{"formula": "thermal ALD of Rh on Rh(111) from Rh(CH2CHCH2)(CO)2, then O2, then CH3OH", "case": "doses: 10 Pa for 2 s then 100 Pa for 10 s then 100 Pa for 10 s, with 5 s purges", "xc": "a mean-field microkinetic model on RPBE//rev-vdW-DF2 (worse than guessing on published processes)", "remark": "this model missed its lab check; the model has no sink for the precursor's carbon, so any that stays limits growth; self-limited growth, with solid C favoured", "net Rh loading per cycle at T = 200 °C [atoms/nm²]": 3.3}
{"formula": "dissociation of adsorbed RuO(Me-amd) into adsorbed RuO and adsorbed Me-amd on Ru(0001)", "case": "Me-amd: N,N'-dimethylacetamidinate", "xc": "r²SCAN+rVV10//rev-vdW-DF2", "remark": "the same calculation in rev-vdW-DF2 missed its lab check", "energy barrier for the surface reaction from the adsorbed initial state [eV]": 0.61}
{"formula": "an isolated pair of neutral F and Pb atoms", "case": "lowest electronic state found, relative to the separate atoms", "xc": "scalar-relativistic MP2", "remark": "not checked against measurements; lacks spin-orbit coupling, which matters here", "interatomic potential energy U(r) at r = 0.9 Å [eV]": 143.5, "interatomic potential energy U(r) at r = 1 Å [eV]": 89.73, "interatomic potential energy U(r) at r = 1.1 Å [eV]": 55.41, "interatomic potential energy U(r) at r = 1.2 Å [eV]": 32.36, "interatomic potential energy U(r) at r = 1.3 Å [eV]": 17.68, "interatomic potential energy U(r) at r = 1.4 Å [eV]": 8.450}
{"formula": "P42/nmc-phase ZrO2 whose cation sites are 12.5% Sb and whose O sites are 3.12% vacant, the vacancies compensating the dopant", "case": "stress-free, one quasi-random Zr28Sb4O62 cell", "xc": "r²SCAN+rVV10", "remark": "not checked against measurements; the tetragonal cell is distorted, and is tetragonal only on average", "B_VRH [GPa]": 179, "G_VRH [GPa]": 59}